Simulation summary

bare Ru(0001), O atom (bonded to H and C) of intact adsorbed HCOOH, coverage 0.99 per nm² by RPBE ΔSCF on r²SCAN+rVV10 geometries (remark: not checked against measurements; at best metastable, as a reacted form is lower) => XPS chemical shift of O 1s vs. O bonded to H and C in the free HCOOH molecule, corrected by adding the adsorbate-free surface's work function -2.62 eV
amorphous InGaZnO4 with an amorphous Al2O3 overlayer, O atom (bonded to 3 Al at 1.77 to 1.80 Å; 2.7 Å from the defect's centre; 1.5 Å into the amorphous Al2O3 from the interface) at an O vacancy with added N (charge +1; 0.1 Å into the amorphous InGaZnO4 from the interface) in a stack by PBEsol ΔSCF on HSE06 geometries (remark: atoms' shifts narrowly missed their lab check; one small model of the interface; includes a wider rearrangement of the stack) => O 1s chemical shift relative to the same atom in the absence of the defect 0.50 eV, O 1s binding-energy shift excluding final-state screening, vs. the same atom with no defect 0.49 eV, final-state contribution to the O 1s core-level shift relative to the same atom without the defect 0.01 eV
amorphous ternary oxide containing indium and gallium in a mole ratio of 1 to 1, O atom (of a hydroxyl; neighbours In at 2.24 Å (which has 6 O), In at 2.28 Å (5 O), In at 2.29 Å (6 O); H at 0.976 Å; 0.98 Å from the defect) at interstitial H (charge -1; as a hydroxyl; nearest metals In at 2.6 Å, In at 2.7 Å, Ga at 2.8 Å, In at 2.8 Å and In at 3.0 Å) by HSE06 ΔSCF on r²SCAN geometries (remark: a learned potential made the glass; the structure isn't a minimum in HSE06; metals trap two of the electrons, and in HSE06 such forms are almost never as stable as charge +1; includes a lasting rearrangement of the glass; without the cell's charged background, about 0.2 eV higher per unit of positive charge) => O 1s chemical shift in binding energy, referenced to the average of all O sites in the defect-free film 1.55 eV
baddeleyite-type hafnium(IV) oxide, vacancy-Mg pair (V_O–Mg_Hf), charge -2, on the O site with 4 Hf at 2.14 to 2.25 Å, atom: O with 2 Hf at 1.99 to 2.07 Å and 1 Mg at 2.02 Å, 2.0 Å from the defect by HSE06 ΔSCF on r²SCAN geometries (remark: such values missed their lab check) => O 1s XPS chemical shift vs. the equivalent site in the defect-free crystal -0.97 eV, O 1s XPS chemical shift vs. the mean of all oxygen sites in the defect-free crystal -1.22 eV
low-density amorphous InGaZnO4 (5.53 g/cm³), O atom (of a hydroxyl; neighbours Ga at 1.92 Å (which has 5 O), Zn at 2.09 Å (4 O), Zn at 2.13 Å (4 O); H at 0.979 Å; 0.98 Å from the defect) at interstitial H (charge +1; as a hydroxyl; nearest metals Zn at 2.4 Å, Zn at 2.4 Å, Zn at 2.4 Å, Ga at 2.4 Å and In at 2.7 Å) by HSE06 ΔSCF on r²SCAN geometries (remark: a learned potential made the glass; without the cell's charged background, about 0.2 eV higher per unit of positive charge) => O 1s chemical shift in binding energy, referenced to the average of all O sites in the defect-free film 1.75 eV
In2O3 (amorphous), O atom (neighbours In at 2.05 Å (which has 5 O), In at 2.09 Å (5 O), In at 2.17 Å (5 O); 2.78 Å from the defect) at an O vacancy (charge +2; the missing O was bonded to 4 In; nearest metals In at 2.1 Å, In at 2.2 Å, In at 2.9 Å, In at 3.0 Å and In at 3.9 Å) by LAK ΔSCF on r²SCAN geometries (remark: not checked against measurements; a learned potential made the glass; without the cell's charged background, about 0.2 eV higher per unit of positive charge) => O 1s chemical shift in binding energy, referenced to the average of all O sites in the defect-free film 0.53 eV
OH-terminated α-cristobalite SiO2(101) bearing 4.9 single Si–OH groups per square nanometer, O atom (in C3H11HfO6Ti; bonded to H and Hf; one of 2 alike) of the adsorbed product of the step Hf-O-H* + Ti(OMe)4 → Hf-O-Ti(OMe)3* + MeOH (earlier: HfCl4 binds at O-H and loses Cl as HCl, then H2O replaces the grafted group's Cl with OH, releasing HCl (three times)), coverage 0.61 per nm² by HSE06 ΔSCF on r²SCAN+rVV10 geometries (remark: not checked against measurements; the product may have lower forms) => XPS chemical shift of O 1s vs. O bonded to 2 H in H2O(g) -2.49 eV
amorphous In-Zn oxide (In:Zn = 5:1), O atom (neighbours Zn at 2.03 Å (which has 4 O), In at 2.15 Å (5 O), In at 2.28 Å (5 O), In at 2.32 Å (5 O); 2.6 Å from the defect) at an O vacancy (charge +2; the missing O was bonded to 4 In and 1 Zn; nearest metals Zn at 2.2 Å, In at 2.5 Å, In at 2.6 Å, In at 2.7 Å and In at 2.8 Å) by HSE06 ΔSCF on r²SCAN geometries (remark: not checked against measurements; a learned potential made the glass; without the cell's charged background, about 0.2 eV higher per unit of positive charge) => O 1s chemical shift in binding energy, referenced to the average of all O sites in the defect-free film 0.35 eV
amorphous InGaZnO4 with an amorphous SiO2 overlayer, O atom (bonded to 1 H at 0.97 Å, 1 Si at 1.65 Å and 1 In at 2.30 Å; bonded to the added H; 1.0 Å into the amorphous SiO2 from the interface) at interstitial H (charge +1; 1.8 Å into the amorphous SiO2 from the interface) in a stack by HSE06 ΔSCF (remark: atoms' shifts narrowly missed their lab check; one small model of the interface; includes a wider rearrangement of the stack) => O 1s chemical shift relative to the same atom in the absence of the defect 3.15 eV
hafnon (hafnium(IV) silicate), Y incorporated on the Hf sublattice (Y_Hf), charge -1, atom: O with 1 Si at 1.60 Å, 1 Hf at 2.17 Å and 1 Y at 2.22 Å, 2.2 Å from the defect by HSE06 ΔSCF on r²SCAN geometries (remark: such values missed their lab check) => O 1s BE shift vs. pristine crystal -0.67 eV
clean TiN(100), O atom (bonded to N, and to Ti of the surface) of intact adsorbed N2O, coverage 0.86 per nm² by PBEsol ΔSCF on r²SCAN+rVV10 geometries (remark: not checked against measurements; at best metastable, as a reacted form is lower) => ΔBE(O 1s) vs. O bonded to N in N2O(g) (adsorbate-free surface work function Φ added) -7.35 eV
bare Rh(111), O atom (in MoO2; bonded to Mo, and to Rh of the surface) of the adsorbed product of the step MoO2Cl* → MoO2* + Cl* (earlier: MoO2Cl2 dissociates at its bond to Cl), coverage 1.01 per nm² by RPBE ΔSCF on r²SCAN+rVV10 geometries (remark: not checked against measurements; the product may have lower forms) => ΔBE(O 1s) vs. O bonded to Mo in MoO2Cl2(g) (adsorbate-free surface work function Φ added) -3.80 eV